First-principles data

Compound	System	Functional	Remark	Ionization energy [eV]
ordered VS1.5Se0.5	2D slab, under an in-plane biaxial strain of +1%	r2SCAN+rVV10	doubtful	5.99
WSSe	2D slab	GGA-PBE	doubtful	5.78
InSe	sheet	r²SCAN	-	6.22
TiSe2	2D slab, constrained to the SnSe2 lattice	GGA-PBEsol	-	5.66
TlI	sheet, +6% biaxial strain in its plane	LAK	-	5.84
SnZnSSe	2D slab	GGA-PBEsol	doubtful	4.90
MnNi2Cl6	2D slab	SCAN	-	6.68
MgCdCl4	sheet, +1% uniaxial strain in its plane, at right angles to a shortest lattice vector	HSE06@PBE	-	8.93
ordered Bi2Se0.5Te2.5	2D slab, uniaxial strain of +2% parallel to the shortest primitive vector	PBEsol+D3	doubtful	5.71
Bi3SbS3Te3	2D slab, under an in-plane biaxial strain of +2%	PBE+D3	doubtful	5.62
CuGaBr4	2D slab	GGA-PBEsol	-	5.07
Bi3AsSeSTe4	2D slab, constrained to the Bi3SbSeSTe4 lattice	PBE+D3	doubtful	5.33
Sn2PNCl2	2D slab	PBEsol+D3(BJ)	doubtful	5.74
BiSbSe3	sheet	MS2	-	5.74
ordered Mo0.5W0.5S2	2D slab	HSEsol	-	6.31
WS2	2D slab	PBE0@PBE	-	6.30